DFT results

Q: What does full matrix elements in PBEsol, on HSE06's bands give for WTe2 [P63/mmc] (carriers: holes)?
A: The μ_p (full-matrix-element calculation) is 280 cm²/(V s).

Task: estimate the full matrix elements in PBEsol, on HSE06's bands result for BeSiAs₂ [Pmc2₁, No. 26] (carriers: holes).
Answer: μ_p (full-matrix-element calculation) 1200 cm²/(V s)

Q: What does full matrix elements in PBEsol, on HSE06's bands give for LiAl₃SnSb₂ [Imm2, No. 44] (carriers: holes)?
A: The μ_p (full-matrix-element calculation) is 680 cm²/(V s).

Q: What does full matrix elements in PBEsol, on HSE06's bands give for wurtzite magnesium telluride (carriers: holes)?
A: The μ_p (full-matrix-element calculation) is 28 cm²/(V s).

Q: What does full matrix elements in PBEsol, on HSE06's bands give for wurtzite beryllium telluride?
A: The μ_p (full-matrix-element calculation) is 760 cm²/(V s).

Q: What does full matrix elements in PBEsol, on HSE06's bands give for Rb₂Sn₂O₃ [I2₁3, No. 199] (carriers: holes)?
A: The μ_p (full-matrix-element calculation) is 120 cm²/(V s).

Task: estimate the full matrix elements in PBEsol, on HSE06's bands result for silicon phosphide [P4₂/m, No. 84] (carriers: holes).
Answer: μ_p (full-matrix-element calculation) 38 cm²/(V s)

Q: What does full matrix elements in PBEsol, on HSE06's bands give for CuAu2TaTe4 [P-42m] (carriers: holes)?
A: The μ_p (full-matrix-element calculation) is 550 cm²/(V s).

Q: What does full matrix elements in PBEsol, on HSE06's bands give for LiTaIrIn [F-43m] (carriers: holes)?
A: The μ_p (full-matrix-element calculation) is 86 cm²/(V s).

Q: What does full matrix elements in PBEsol, on HSE06's bands give for Zn5OS4 [I-4] (carriers: holes)?
A: The μ_p (full-matrix-element calculation) is 29 cm²/(V s).

Q: What does full matrix elements in PBEsol, on HSE06's bands give for ZrRhAs [F4̄3m, No. 216] (carriers: holes)?
A: The μ_p (full-matrix-element calculation) is 240 cm²/(V s).

Q: What does full matrix elements in PBEsol, on HSE06's bands give for NaCl-type strontium telluride (carriers: holes)?
A: The μ_p (full-matrix-element calculation) is 44 cm²/(V s).